Simulation summary

Calculations on a complex of a substitutional F impurity at the O site and a substitutional Hf impurity at the Zr site (F$_{\mathrm{O}}$–Hf$_{\mathrm{Zr}}$) in monoclinic ZrO$_2$ (charge 0, spin 1/2, on the O site with 3 Zr at a mean 2.09 Å, about C1 symmetry, nucleus: Zr with 6 O at 2.12 to 2.26 Å and 1 F at 2.23 Å, with the most spin) with PBEsol on HSE06 geometries (remark: hardly checked against measurements for such a metal; the orbital term is left out, and may be large; the isotropic part lacks core polarization) yield an axial ⁹¹Zr hyperfine coupling b (A∥ = a + 2b) of -9.30 MHz.

With r2SCAN on HSE06 geometries, we obtain for Sr on Hf's site next to W on Hf's site in HfZrO4 (Pc) (polar orthorhombic phase, Hf and Zr in alternate (001) planes, charge +1, spin 1/2, about C1 symmetry, nucleus: Zr with 7 O at 2.02 to 2.33 Å, 2.1 Å from the atom with the most spin) (remark: this charge is never the stable one; the isotropic part lacks core polarization; in a test radical the isotropic part was over 25% off the all-electron value) an axial ⁹¹Zr hyperfine coupling b (A∥ = a + 2b) of 0.77 MHz.